| formula | symmetry | case | theory | remark | result |
|---|---|---|---|---|---|
| PdNiF2 | R-3m | (11-20) surface, 8.6 Å film | DFT-PBEsol | - | density of states within about 0.2 eV of the Fermi level 0.841 states/eV per atom; spin polarisation near the Fermi level -67.53 %; largest spin moment on one atom 1.494 μB |
| CaMg4Pd2 | P4_2/mnm, tetragonal | Al-on-Mg substitution (AlMg), 1 in 16 | HSE12s | - | density of states within about 0.4 eV of the Fermi level 0.364 states/eV per atom |
| HfTa4VC4 | R-3m, rhombohedral | neutral vanadium vacancy defect (Va_V), 40-atom cell, from the pure elements | PET-OMat-S (machine-learned potential) | - | formation energy 4.68 eV |
| Al7GeC4O4 | R3m, rhombohedral | middle pair | DFT (LDA) | doubtful: it includes the strain energy of another functional's geometry | interaction energy of the pair (negative for attraction) -1.293 eV |
| LaPdSb2(1 0 0) surface | P4/nmm, tetragonal | 9.0 Å film | DFT (r2SCAN) | - | work function 3.76 eV |
| Si5GeSn4 | I-4m2, tetragonal | neutral Si vacancy defect (VSi) (site 1 of 3), 30-atom cell | DFT (r2SCAN) | - | mean outward shift of the defect site's first shell of neighbours -0.254 Å; largest shift of a host atom 0.266 Å |
| Pt3TeS4Se | - | sheet | HISS | doubtful | electron affinity 3.67 eV |
| RhPtGe(1 1 0) surface | F-43m, cubic | 8.1 Å film | r2SCAN+SOC | - | density of states within about 0.2 eV of the Fermi level 0.482 states/eV per atom |
| SrCu2SiS4 | I-42m, tetragonal | Ge-on-Si substitution (GeSi), 1 in 4 | MS1 | doubtful: it includes the strain energy of another functional's geometry | substitution energy 1.01 eV |
| Ta2W3C5 | P-6m2 | neutral W-on-Ta antisite, 40-atom cell | HISS | - | density of states within about 0.4 eV of the Fermi level 0.294 states/eV per atom |
| AgBrCl | P2_1/m, monoclinic | 2D form, 1 layer | rVV10 | - | formation energy -0.42 eV per atom |
| Nb2Co3Zn2 | R-3m | (0001) surface, 19.0 Å film | BLYP | - | calculated band gap 0.00 eV |
| hexagonal diamond silicon | - | substitutional Cd (CdSi), 1 in 48 | DFT-PBEsol | doubtful | substitution energy 2.13 eV |
| HgZn2SSe2 | I-4m2 | - | DFT-PBEsol | without LO-TO splitting | highest zone-center phonon 281 cm⁻¹ |
| La8Zn | - | (110) film, about 8 Å thick ({100} on the underlying cubic axes), with Sm for the outermost La | DFT-PBEsol | - | calculated band gap 0.00 eV |
| BaPtZn(11-20) surface | P6_3/mmc, hexagonal | 4.4 Å film | r2SCAN+SOC | doubtful | density of states within about 0.2 eV of the Fermi level 0.441 states/eV per atom |